Computed values

Task: estimate the r²SCAN result for Ga3Ru8V4Si (#47).
Answer: density 9.790 g/cm³, mean NN distance 2.574 angstrom, lattice parameter a 5.956 angstrom, b-axis lattice constant 5.956 angstrom, unit-cell edge length c 5.974 angstrom and average distance from Ga to its 8 nearest neighbors 2.586 angstrom

Q: What does GGA-PBEsol give for Mn6Fe5Ge (Cmmm)?
A: The density is 8.639 g/cm³, the mean NN distance is 2.389 angstrom, the lattice parameter a is 3.939 angstrom, the b-axis lattice constant is 11.82 angstrom, the unit-cell edge length c is 5.627 angstrom and the average distance from Fe to its 8 nearest neighbors is 2.412 angstrom.

Q: What does r²SCAN give for SnIn2AgAuCu (#25)?
A: The density is 9.198 g/cm³, the mean NN distance is 2.718 angstrom, the average distance from Au to its 8 nearest neighbors is 2.815 angstrom and the average distance from Cu to its 8 nearest neighbors is 2.706 angstrom.

Q: What does r²SCAN give for TiV3ZnAlC2 (Cm)?
A: The density is 5.378 g/cm³, the mean NN distance is 2.190 angstrom, the lattice parameter a is 26.93 angstrom, the b-axis lattice constant is 2.925 angstrom, the unit-cell edge length c is 5.059 angstrom and the β (conventional cell) is 100.7 deg.

Q: What does HSE06 give for Mg6Ca3SbP2As3 (#157)?
A: The density is 3.171 g/cm³, the mean NN distance is 2.702 angstrom, the lattice parameter a is 7.555 angstrom, the unit-cell edge length c is 7.145 angstrom, the average distance from P to its 4 nearest neighbors is 2.599 angstrom and the average distance from Sb to its 4 nearest neighbors is 2.814 angstrom.

Q: What does GGA-PBEsol give for PdCo2Fe2Ni2 (#6)?
A: The density is 9.460 g/cm³, the mean NN distance is 2.476 angstrom, the lattice parameter a is 4.366 angstrom, the b-axis lattice constant is 2.539 angstrom, the unit-cell edge length c is 14.45 angstrom and the β (conventional cell) is 96.24 deg.

Q: What does HSE06 give for K5RbBr6 (Cm)?
A: The density is 2.767 g/cm³, the mean NN distance is 3.320 angstrom, the lattice parameter a is 8.047 angstrom, the b-axis lattice constant is 13.94 angstrom, the unit-cell edge length c is 8.569 angstrom and the β (conventional cell) is 108.3 deg.

Q: What does r²SCAN give for LiLaCd4 (#51)?
A: The density is 7.129 g/cm³, the mean NN distance is 2.825 angstrom, the lattice parameter a is 8.444 angstrom, the b-axis lattice constant is 4.290 angstrom, the unit-cell edge length c is 7.658 angstrom and the average distance from Li to its 9 nearest neighbors is 2.832 angstrom.

Q: What does r2SCAN+D3(BJ) give for NbRbOI4 (#2)?
A: The density is 4.987 g/cm³, the mean NN distance is 2.670 angstrom and the average distance from Nb to its 2 nearest neighbors is 1.958 angstrom.

Q: What does GGA-PBEsol give for ordered ZnTa0.5Nb1.5N4 (#166)?
A: The density is 7.113 g/cm³, the mean NN distance is 2.050 angstrom, the lattice parameter a is 6.143 angstrom, the unit-cell edge length c is 15.05 angstrom, the average distance from Ta to its 6 nearest neighbors is 2.085 angstrom and the average distance from Nb to its 6 nearest neighbors is 2.087 angstrom.

Task: estimate the HSE06 result for SnCd2Zn4O8 (#139).
Answer: density 6.778 g/cm³, mean NN distance 2.154 angstrom, lattice parameter a 6.338 angstrom, unit-cell edge length c 8.942 angstrom, average distance from Cd to its 6 nearest neighbors 2.244 angstrom and average distance from Zn to its 6 nearest neighbors 2.244 angstrom

Q: What does HSE06+D3 give for Bi3SbSe2Te4 (#6)?
A: The density is 7.332 g/cm³, the mean NN distance is 2.993 angstrom, the lattice parameter a is 7.389 angstrom, the b-axis lattice constant is 4.261 angstrom, the unit-cell edge length c is 10.49 angstrom and the β (conventional cell) is 103.6 deg.

Q: What does HSE06 give for Au2AgK3As2 (#12)?
A: The density is 5.615 g/cm³, the mean NN distance is 2.871 angstrom, the lattice parameter a is 10.43 angstrom, the b-axis lattice constant is 6.296 angstrom, the unit-cell edge length c is 7.603 angstrom and the β (conventional cell) is 114.4 deg.

Task: estimate the r²SCAN result for Pt3S4 (Pm-3n).
Answer: density 8.591 g/cm³, mean NN distance 2.301 angstrom, lattice parameter a 6.509 angstrom and average distance from S to its 3 nearest neighbors 2.301 angstrom

Task: estimate the HSE06+D3 result for ordered Hf0.25Zr0.75Se3 (#8).
Answer: density 6.029 g/cm³, mean NN distance 2.523 angstrom, lattice parameter a 10.79 angstrom, b-axis lattice constant 7.474 angstrom, unit-cell edge length c 10.44 angstrom and β (conventional cell) 113.6 deg

Task: estimate the r²SCAN result for MgCdCu3Ga (P63mc).
Answer: density 7.539 g/cm³, mean NN distance 2.595 angstrom, lattice parameter a 5.069 angstrom, unit-cell edge length c 7.862 angstrom, average distance from Mg to its 16 nearest neighbors 2.952 angstrom and average distance from Cd to its 16 nearest neighbors 2.951 angstrom

Q: What does r²SCAN give for Cu4AgPt3 (#25)?
A: The density is 14.28 g/cm³, the mean NN distance is 2.571 angstrom, the lattice parameter a is 2.717 angstrom, the b-axis lattice constant is 7.568 angstrom, the unit-cell edge length c is 5.358 angstrom and the average distance from Pt to its 12 nearest neighbors is 2.704 angstrom.

Task: estimate the r²SCAN result for Hf7ZrSi8 (Cm).
Answer: density 9.569 g/cm³, mean NN distance 2.577 angstrom, lattice parameter a 10.46 angstrom, b-axis lattice constant 7.549 angstrom, unit-cell edge length c 6.877 angstrom and β (conventional cell) 90.06 deg

Q: What does r²SCAN give for MoVN2 (#25)?
A: The density is 7.774 g/cm³, the mean NN distance is 2.107 angstrom, the average distance from Mo to its 6 nearest neighbors is 2.144 angstrom and the average distance from V to its 6 nearest neighbors is 2.099 angstrom.

Q: What does r2SCAN+D3(BJ) give for Re2CaO8 (#12)?
A: The density is 5.176 g/cm³, the mean NN distance is 1.777 angstrom and the average distance from Re to its 4 nearest neighbors is 1.726 angstrom.
As measured, Re2CaO8 (phase not stated) has a density of 4.94 g/cm³.

Q: What does r²SCAN give for Ga5InNP4As (#146)?
A: The density is 4.748 g/cm³, the mean NN distance is 2.213 angstrom, the lattice parameter a is 6.581 angstrom, the unit-cell edge length c is 18.92 angstrom, the average distance from In to the nearest atom is 2.240 angstrom and the average distance from Ga to the nearest atom is 2.130 angstrom.

Q: What does r2SCAN+rVV10 give for ReVW2Te8 (#44)?
A: The density is 8.795 g/cm³, the mean NN distance is 2.702 angstrom, the lattice parameter a is 3.533 angstrom, the b-axis lattice constant is 28.33 angstrom, the unit-cell edge length c is 6.133 angstrom and the average distance from W to its 6 nearest neighbors is 2.725 angstrom.

Q: What does HSE06 give for Sr4SiGe3F4 (Pm)?
A: The density is 4.475 g/cm³, the mean NN distance is 2.512 angstrom, the lattice parameter a is 7.034 angstrom, the b-axis lattice constant is 4.062 angstrom, the unit-cell edge length c is 9.042 angstrom and the β (conventional cell) is 105.0 deg.

Q: What does r²SCAN give for Fe2Cu3MnGe6 (#12)?
A: The density is 7.274 g/cm³, the mean NN distance is 2.465 angstrom, the lattice parameter a is 10.18 angstrom, the b-axis lattice constant is 8.172 angstrom, the unit-cell edge length c is 4.949 angstrom and the β (conventional cell) is 118.4 deg.